Simulation summary

LaRu$_{2}$Ge$_{2}$ (I4/mmm, tetragonal) | r2SCAN+rVV10 | La EFG V$_{zz}$ -18.87 10²¹ V/m² | EFG asymmetry parameter η at La 0.00 | frequency of the ¹³⁹La ±5/2 ↔ ±7/2 NQR transition 20.15 MHz
CaLaOs$_{4}$Si$_{4}$ (P4/mmm, tetragonal) | r2SCAN+rVV10 | La EFG V$_{zz}$ -21.74 10²¹ V/m² | EFG asymmetry parameter η at La 0.00 | frequency of the ¹³⁹La ±5/2 ↔ ±7/2 NQR transition 23.20 MHz | ¹³⁹La QCC 108.29 MHz
LaFe$_{2}$Ge$_{2}$ (I4/mmm, tetragonal) | r2SCAN+rVV10 | La EFG V$_{zz}$ -2.73 10²¹ V/m² | EFG asymmetry parameter η at La 0.00 | frequency of the ¹³⁹La ±5/2 ↔ ±7/2 NQR transition 2.92 MHz